DFT (PBE) run on hexagonal close-packed titanium finished: near-Fermi-level density of states (DOS, window half-width ≈ 0.2 eV) = 1.102 states/eV per atom, average electron speed at the Fermi level = 2.706 10⁵ m/s
DFT (PBE) run on hcp zinc finished: near-Fermi-level density of states (DOS, window half-width ≈ 0.2 eV) = 0.235 states/eV per atom, free-carrier plasma energy averaged over all directions = 9.030 eV, Drude ħω_p (ab-plane component) = 8.253 eV, bare c-axis plasma frequency ω_p,c = 10.41 eV, direction-averaged ρλ = 9.100 10⁻¹⁶ Ω m², ρλ figure of merit for basal-plane transport = 10.34 10⁻¹⁶ Ω m²; vs observed: plasma energy 10 eV